{"compound": "(112̄0)-oriented SrRuOsO₆ surface", "space_group": "P312", "system": "d_slab = 5.3 Å", "method": "GGA-PBEsol", "E_surf [J/m²]": 0.9}
{"compound": "Pt₅PdAg₂", "space_group": "C2/m", "system": "neutral platinum monovacancy (next to 4 Pd and 8 Pt), 32 atoms/cell", "method": "r²SCAN", "avg. 1NN radial relaxation around the defect (+ outward, − inward) [angstrom]": -0.054, "largest atomic shift in the host crystal [angstrom]": 0.086}
{"compound": "CuO₂Br", "system": "(112̄0)-oriented slab, ~9 Å thick, indexed on the ordered crystal's axes, outermost Cu replaced by Co", "method": "HSE", "remark": "doubtful", "work function [eV]": 6.4}
{"compound": "BeSiAs₂", "space_group": "Pmn2₁", "method": "SevenNet-0 (machine-learned potential)", "Hill-averaged shear modulus GH [GPa]": 20.99, "polycrystalline Young's modulus (Hill) [GPa]": 56.88, "highest phonon frequency at q = 0 for the cell used in the calculation [cm⁻¹]": 449.3, "isotropic Poisson ratio (VRH)": 0.355, "longitudinal wave speed cL in a polycrystal [km s⁻¹]": 4.818, "polycrystalline shear wave velocity [km s⁻¹]": 2.283}
{"compound": "KHI2", "space_group": "I4/mcm", "system": "(100) surface, 3.9 Å film", "method": "HSE12s", "remark": "doubtful: it includes the strain energy of another functional's geometry", "E_surf [J/m²]": 0.1}
{"compound": "orthorhombic SiSe2", "space_group": "Ibam", "system": "Re substituting for Si, 1 in 16", "method": "rVV10", "substitution energy E_sub [eV]": 2.7}
{"compound": "Ge2Sn2Se3Te", "space_group": "Amm2", "method": "r²SCAN", "directionally averaged hole effective mass (harmonic mean) [m0]": 0.145}
{"compound": "Ta₂W", "space_group": "C2/m", "system": "niobium at the tungsten position, sublattice concentration 1/12", "method": "MACE-MPA-0 (machine-learned potential)", "substitution energy E_sub [eV]": 0.2}
{"compound": "Ru₂PtNiAl₄", "space_group": "R3̄m", "system": "neutral nickel-on-aluminum antisite (next to 6 Al, 1 Ni, 3 Pt and 4 Ru), 32 atoms/cell", "method": "GGA-PBEsol", "remark": "doubtful: the average over energy may be far from the value at the Fermi level itself, and can even change the other way", "density of states within about 0.4 eV of the Fermi energy [states/eV per atom]": 0.407}
{"compound": "In₂Ga₄AlSb₇", "space_group": "Imm2", "system": "tin at the antimony position (next to 1 Ga and 3 In), sublattice concentration 1/14", "method": "r²SCAN+SOC", "remark": "doubtful: it includes the strain energy of another functional's geometry", "substitution energy E_sub [eV]": 0.8}
{"compound": "(110)-oriented PrGeSi surface", "space_group": "Imma", "system": "d_slab = 4.3 Å", "method": "GGA-PBEsol", "remark": "doubtful: the cells may differ in a second way, such as a distortion that only some of them made, so their differences needn't come from the stated change", "magnetization M [μB/atom]": 0.2}
{"compound": "(100)-oriented CaHfIr surface", "space_group": "P4/nmm", "system": "d_slab = 9.0 Å", "method": "r²SCAN+SOC", "remark": "doubtful: it includes the strain energy of another functional's geometry", "E_surf [J/m²]": 1.3}
{"compound": "V3Al", "space_group": "Fm-3m", "system": "(110) surface, 4.2 Å film", "method": "r²SCAN", "calculated band-gap energy [eV]": 0.0, "experiment": "bulk V3Al (phase not stated): band gap = 0 eV (a metal, no gap)"}
{"compound": "SrCoGe2O6", "space_group": "C2/c", "method": "PET-OMat-S (machine-learned potential)", "remark": "without LO-TO splitting", "ω_max(Γ) [cm⁻¹]": 771}
{"compound": "Sb₂Se", "space_group": "P3̄m1", "system": "neutral antimony-on-selenium antisite (6-fold site), 36 atoms/cell", "method": "HSE06+D3(BJ)", "calculated energy gap between occupied and unoccupied states [eV]": 0.000}
{"compound": "Sr2CaIn2As4", "space_group": "C2/m", "system": "(010) surface, 8.5 Å film", "method": "WC", "remark": "doubtful: it includes the strain energy of another functional's geometry", "E_surf [J/m²]": 0.8}
{"compound": "Cd2Hg3S3Se2", "space_group": "Imm2", "method": "HISS", "electron effective mass [m0]": 0.10}
{"compound": "HfRh₆Sb", "space_group": "P4/mmm", "system": "copper at the rhodium position (site 2 of 2), sublattice concentration 1/24", "method": "HSE", "remark": "doubtful: it includes the strain energy of another functional's geometry", "substitution energy E_sub [eV]": 0.8}
{"compound": "(112̄0)-oriented WMoCr surface", "space_group": "P3m1", "system": "d_slab = 6.5 Å", "method": "HSE", "remark": "doubtful", "density of states within about 0.2 eV of the Fermi energy [states/eV per atom]": 0.638}
{"compound": "In₃P₂As", "space_group": "Cc", "method": "LDA", "remark": "doubtful: the gap is so narrow that the bands may be crossed or inverted", "calculated band-gap energy [eV]": 0.0}
{"compound": "ZnTe", "space_group": "R3̄m", "system": "nanosheet, 1 monolayer", "method": "PBEsol+D3(BJ)", "electron effective mass [m0]": 0.09}
{"compound": "Pt4NiAlCo4", "space_group": "Cmmm", "method": "r²SCAN", "magnetization M [μB/atom]": 1.0}
{"compound": "(100)-oriented CaHOF surface", "space_group": "Pmn2₁", "system": "d_slab = 7.0 Å", "method": "LDA", "E_vac − E_CBM [eV]": 2.1}
{"compound": "(112̄0)-oriented Pb₄SSe₂Te surface", "space_group": "R3m", "system": "d_slab = 10.8 Å", "method": "optPBE-vdW", "remark": "doubtful: it includes the strain energy of another functional's geometry", "E_surf [J/m²]": 0.5}